Simulation summary

Task: estimate the LDA result for zinc- and titanium-codoped wurtzite GaN, with 8.33% and 8.33% of cation sites occupied, respectively ((0001) film at -2% biaxial strain, one quasi-random Ga40Zn4Ti4N48 cell) (remark: not checked against measurements).
Answer: v_L along c at constant D 8.12 km s⁻¹

Q: What does HSE06 give for B-doped wurtzite AlN with B on 16.7% of cation sites, confined to alternate (0001) planes (stress-free, Al40B8N48 cell)?
A: The v_L along c at constant D is 11.56 km s⁻¹.

Q: What does r2SCAN give for lanthanum-doped wurtzite GaN (16.7% of cation sites) ((0001) film at -3% biaxial strain, one quasi-random Ga40La8N48 cell) (remark: not checked against measurements)?
A: The v_L along c at constant D is 7.05 km s⁻¹.

Task: estimate the HSE06 result for wurtzite Al0.75Sc0.25N with Mg on 2.08% of the cation sites and Zr on 2.08% of the cation sites (stress-free, one quasi-random Al34Sc12ZrMgN48 cell).
Answer: v_L along c at constant D 9.17 km s⁻¹

Task: estimate the PBEsol result for magnesium- and hafnium-codoped wurtzite AlN, with 8.33% and 8.33% of cation sites occupied, respectively ((0001) film at +2% biaxial strain, one quasi-random Al40Mg4Hf4N48 cell) (remark: not checked against measurements).
Answer: v_L along c at constant D 8.42 km s⁻¹

Q: What does HSE06 give for hexagonal wurtzite Zn0.67Mg0.33O having Li on 8.33% of its cation sites and compensating vacancies on 4.17% of its O sites (stress-free, one quasi-random Zn28Mg16Li4O46 cell) (remark: not checked against measurements)?
A: The v_L along c at constant D is 6.65 km s⁻¹.

Q: What does r2SCAN+rVV10 give for wurtzite AlN with Mg on 8.33% of the cation sites and Sn on 8.33% of the cation sites (stress-free, one quasi-random Al40Mg4Sn4N48 cell)?
A: The v_L along c at constant D is 9.98 km s⁻¹.

Q: What does LDA give for strontium- and germanium-codoped wurtzite GaN, with 16.7% and 16.7% of cation sites occupied, respectively (stress-free, one quasi-random Ga32Sr8Ge8N48 cell) (remark: not checked against measurements; linear only in small strains)?
A: The v_L along c at constant D is 6.67 km s⁻¹.

Task: estimate the HSE06 result for lithium- and silicon-codoped wurtzite GaN, with 8.33% and 16.7% of cation sites occupied, respectively (stress-free, one quasi-random Ga36Si8Li4N48 cell) (remark: not checked against measurements).
Answer: v_L along c at constant D 8.45 km s⁻¹

Q: What does r2SCAN give for wurtzite AlN with Ca on 8.33% of the cation sites and Si on 8.33% of the cation sites ((0001) film at -2% biaxial strain, one quasi-random Al40Ca4Si4N48 cell) (remark: not checked against measurements)?
A: The v_L along c at constant D is 10.87 km s⁻¹.

Q: What does r2SCAN+rVV10 give for beryllium- and tin-codoped wurtzite GaN, with 4.17% and 4.17% of cation sites occupied, respectively (stress-free, one quasi-random Ga44Be2Sn2N48 cell) (remark: not checked against measurements)?
A: The v_L along c at constant D is 8.10 km s⁻¹.

Q: What does LDA give for S-doped wurtzite ZnO (4.17% anion substitution) (stress-free, Zn48O46S2 cell) (remark: not checked against measurements)?
A: The v_L along c at constant D is 6.55 km s⁻¹.

Q: What does r2SCAN give for boron-doped wurtzite Al0.75Sc0.25N (8.33% of cation sites) ((0001) film at 0% biaxial strain, one quasi-random Al32Sc12B4N48 cell) (remark: not checked against measurements)?
A: The v_L along c at constant D is 9.37 km s⁻¹.

Q: What does r2SCAN+rVV10 give for wurtzite ZnO with Mg on 66.7% of the cation sites ((0001) film at -3% biaxial strain, one quasi-random Mg32Zn16O48 cell) (remark: not checked against measurements)?
A: The v_L along c at constant D is 8.17 km s⁻¹.

Q: What does PBEsol give for wurtzite AlN with Mg on 8.33% of the cation sites and Ti on 8.33% of the cation sites ((0001) film at -3% biaxial strain, one quasi-random Al40Mg4Ti4N48 cell) (remark: not checked against measurements)?
A: The v_L along c at constant D is 10.62 km s⁻¹.

Q: What does r2SCAN+rVV10 give for zinc- and titanium-codoped wurtzite AlN, with 16.7% and 16.7% of cation sites occupied, respectively ((0001) film at +2% biaxial strain, one quasi-random Al32Zn8Ti8N48 cell) (remark: not checked against measurements)?
A: The v_L along c at constant D is 8.61 km s⁻¹.

Task: estimate the PBEsol result for zinc- and niobium-codoped wurtzite GaN, with 16.7% and 8.33% of cation sites occupied, respectively (stress-free, one quasi-random Ga36Zn8Nb4N48 cell) (remark: not checked against measurements).
Answer: v_L along c at constant D 7.38 km s⁻¹

Task: estimate the LDA result for wurtzite Al0.83Sc0.17N with Lu on 12.5% of the cation sites (stress-free, one quasi-random Al34Sc8Lu6N48 cell).
Answer: v_L along c at constant D 7.67 km s⁻¹

Task: estimate the r2SCAN result for wurtzite Al0.75Sc0.25N with Ca on 4.17% of the cation sites and Si on 4.17% of the cation sites (stress-free, one quasi-random Al32Sc12Si2Ca2N48 cell).
Answer: v_L along c at constant D 9.26 km s⁻¹

Q: What does r2SCAN give for strontium- and zirconium-codoped wurtzite AlN, with 25% and 25% of cation sites occupied, respectively (stress-free, one quasi-random Al24Sr12Zr12N48 cell)?
A: The v_L along c at constant D is 6.16 km s⁻¹.

Task: estimate the HSE06 result for zinc- and tungsten-codoped wurtzite GaN, with 12.5% and 4.17% of cation sites occupied, respectively (stress-free, one quasi-random Ga40Zn6W2N48 cell) (remark: not checked against measurements).
Answer: v_L along c at constant D 7.43 km s⁻¹

Task: estimate the r2SCAN+rVV10 result for gallium-doped wurtzite Al0.67Sc0.33N (33.3% of cation sites) (stress-free, one quasi-random Sc16Al16Ga16N48 cell).
Answer: v_L along c at constant D 7.83 km s⁻¹

Task: estimate the r2SCAN+rVV10 result for calcium- and zirconium-codoped wurtzite AlN, with 8.33% and 8.33% of cation sites occupied, respectively ((0001) film at -2% biaxial strain, one quasi-random Al40Ca4Zr4N48 cell) (remark: not checked against measurements).
Answer: v_L along c at constant D 9.91 km s⁻¹

Task: estimate the LDA result for wurtzite GaN with Ca on 4.17% of the cation sites and Ta on 2.08% of the cation sites (stress-free, one quasi-random Ga45Ca2TaN48 cell) (remark: not checked against measurements).
Answer: v_L along c at constant D 7.69 km s⁻¹